Computed values

| compound | symmetry | case | theory | remark | formation enthalpy [eV] |
|---|---|---|---|---|---|
| Hf3Ta2S3Se7 | P3m1 | neutral S vacancy (site 1 of 3), 45-atom cell, from the pure elements | MACE-MPA-0 (machine-learned potential) | doubtful: it includes the strain energy of another functional's geometry | 2.68 |
| ordered PtS0.25Se1.25Te0.5 | Pm | neutral Te-site vacancy (site 2 of 2), 24-atom cell, from the pure elements | OFR2 | doubtful: it includes the strain energy of another functional's geometry | 1.95 |
| Pt4TiS3Se7 | P3m1 | neutral Se-site vacancy (site 1 of 7), 45-atom cell, from the pure elements | rev-vdW-DF2 | doubtful: it includes the strain energy of another functional's geometry | 1.76 |
| Ca2AsH | Cmcm | neutral As-site vacancy, 32-atom cell, from the pure elements | HSE | doubtful: it includes the strain energy of another functional's geometry | 4.28 |
| ScSbSeTe2 | C2/m | neutral Te-site vacancy (next to 3 Sb), 30-atom cell, from the pure elements | rev-vdW-DF2 | doubtful: it includes the strain energy of another functional's geometry | 1.35 |
| Zn2IrTa | I-4m2 | neutral antisite Ta on the Ir sublattice, 32-atom cell, from the pure elements | HSE | doubtful: it includes the strain energy of another functional's geometry | 3.81 |
| InScS3 | - | neutral S-site vacancy (next to 2 In and 1 Sc) in a sheet, 20-atom cell, from the pure elements | GGA-PBEsol | - | 1.86 |
| Ti3PtC2 | P63/mmc | neutral Ti vacancy (6-fold site), 48-atom cell, from the pure elements | r²SCAN | - | 7.29 |
| MgFe2 | P63/mmc | neutral Mg vacancy, 36-atom cell, Mg-rich | PET-OMat-S (machine-learned potential) | - | 2.48 |
| W3TaS2Se6 | Pm | neutral antisite Se on the W sublattice (site 2 of 3), 24-atom cell, from the pure elements | PET-OMat-S (machine-learned potential) | doubtful: it includes the strain energy of another functional's geometry | 3.75 |
| La8Ge5As | I-4 | neutral C interstitial, 28-atom cell, from the pure elements | optB88-vdW | doubtful: it includes the strain energy of another functional's geometry | 1.29 |
| HfAt4 | P-1 | neutral At vacancy (1-fold site), 30-atom cell, Hf-rich | r²SCAN+D3(BJ) | - | 1.05 |